Simulation summary

InGaZnO₄ quenched into the amorphous state at 270 K ps⁻¹, O atom (bonded to 1 In, 1 Ga and 1 Zn; 3.31 Å from the defect) at interstitial H (charge -1; as H on metal; nearest metals Ga at 1.6 Å, Ga at 2.0 Å, In at 2.6 Å, Zn at 3.5 Å and Zn at 3.5 Å)
functional: DFT-r2SCAN
remark: such values missed their lab check; a learned potential made the glass; usually not the lowest form at this charge
nuclear quadrupole coupling constant C_Q of ¹⁷O: -4.30 MHz
EFG asymmetry parameter η: 0.67